compound	space group	case	experiment	functional	remark	EA [eV]
CsAu$_{2}$F$_{7}$(001) surface	C2/c, no. 15	9.4 Å thick film	-	r2SCAN+D3(BJ)-ATM	-	5.70
Fr$_{2}$NaInF$_{6}$(110) surface	Fm-3m, no. 225	12.7 Å thick film	-	HSE06	-	2.05
Rb4NiO4	C2/m	(010) surface, 6.3 Å film	-	PBEsol	-	1.18
ScSiTe$_{3}$	P-31m, no. 162	2D form, 1-layer	-	r2SCAN+D3(BJ)	-	4.71
SrAg$_{2}$GeS$_{4}$(001) surface	I222, no. 23	3.8 Å thick film	-	PBEsol	-	3.74
ScBiSe$_{3}$(010) surface	P2$_{1}$/m, no. 11	5.9 Å thick film	-	PBEsol	-	4.20
ordered FrBr$_{0.4}$I$_{0.6}$(110) surface	C2/m, no. 12	5.1 Å thick film	-	PBEsol	-	2.02
MnTa$_{2}$F$_{12}$	-	2D form	-	r2SCAN	-	3.95
BiIn2Sb3Te9	Cm	sheet, 2 layers	-	BEEF-vdW	-	4.95
CdSnGe2O6	C2/c	(001) surface, 7.9 Å film	-	LDA	-	4.14
SC16 gallium(III) arsenide(001) surface	-	3.5 Å thick film	GaAs (cubic, F-43m): electron affinity 4.07 eV	WC	-	3.73
V$_{3}$PO$_{7}$	-	(11-20)-cut slab, ~8 Å thick, indexed on the ordered crystal's axes, outermost V replaced by Mn	-	PBEsol+U	-	3.74
YInI6	C2	sheet, 2 layers	-	r2SCAN	-	4.60
SrMoF$_{6}$(110) surface	I4/m, no. 87	4.3 Å thick film	-	r2SCAN	-	4.23
strontium carbonate(110) surface	Ama2, no. 40	10.7 Å thick film	-	r2SCAN	-	0.90
LiLuF4	I41/a	(001) surface, 10.5 Å film	-	WC	-	1.78
ordered CdSe$_{0.2}$Te$_{0.8}$(010) surface	Imm2, no. 44	11.3 Å thick film	-	HSE06	-	3.86
NaLaTiO$_{4}$(100) surface	P4/nmm, no. 129	7.5 Å thick film	-	HSE06	-	1.19
ordered GaAs$_{0.8}$Sb$_{0.2}$(100) surface	I-4m2, no. 119	8.1 Å thick film	-	HISS	-	3.74
vanadium mononitride(110) surface	I4$_{1}$md, no. 109	6.6 Å thick film	-	HISS	-	2.43
CsNiI3	P63/mmc	(10-10) surface, 13.7 Å film	-	HSE06	not the ground state	2.98
Hf$_{2}$ZrSnS$_{8}$	Pm, no. 6	2D form, 1-layer	-	rev-vdW-DF2	-	5.81
cadmium metastannate(11-20) surface	R3c, no. 161	11.1 Å thick film	-	PBEsol	-	5.84
VCdI$_{4}$	C2/m, no. 12	2D form, 2L	-	HSE06+D3	-	3.84
CdSbO2Cl	P21/m	(010) surface, 10.0 Å film	-	HISS+SOC	-	2.69
Cu$_{2}$ZrSSeTe(001) surface	C2/m, no. 12	21.1 Å thick film	-	HSE06	-	3.68
SiN2	Pa-3	(110) surface, 4.7 Å film	-	HSE06	-	4.73
BiSb$_{3}$Se$_{4}$Te$_{2}$	Cm, no. 8	2D form, 1-layer	-	HSE03	doubtful	4.59
LiInI4O12	-	substitutional Ti impurity at the I site (site 2 of 2) in a sheet, 1/8 substitution	-	PBEsol	doubtful	6.19
GaAl4AsSb4	R3m	(11-20) surface, 4.3 Å film	-	HSE06	-	3.52
germanium monotelluride	P3m1, no. 156	2D form, 1-layer	GeTe (R3m): electron affinity 4.2 eV (2e+20 carriers per cm³, from Al-Al2O3-GeTe junction, tunnelling)	MS0	-	3.52
Ba$_{5}$Bi$_{2}$O$_{2}$(010) surface	C2/m, no. 12	11.1 Å thick film	-	PBEsol	-	2.15